DFT results

CsI2 (C2/m, monoclinic), under biaxial strain of -2% in the (100) plane by r2SCAN => lattice constant a 7.390 Å, lattice constant b 7.226 Å, lattice constant c 12.58 Å, density 3.940 g/cm³, mean distance to the nearest neighbour 3.323 Å, shortest distance from Cs to its first shell of neighbours 3.799 Å
TiAl5 (C2/m, monoclinic) by PBEsol => density of states within about 0.2 eV of the Fermi level 0.698 states/eV per atom